Simulation summary

- ordered In0.5Ga0.5Se0.5Te0.5, atomically thin sheet: DFT-HSE06 (remark: doubtful) electron affinity 4.33 eV